formula	case	functional	remark	E_vac − E_CBM(bulk) averaged over both faces [eV]
free-standing (1̄11) slab of monoclinic (P21/c) Hf₀.₅Zr₀.₅O₂ with 5 cation layers	ordered in alternate Hf and Zr planes, both in-plane lattice constants strained by +1.5%, zero adsorbate coverage	r2SCAN+rVV10	not checked against measurements; the k-mesh can miss a band edge	2.84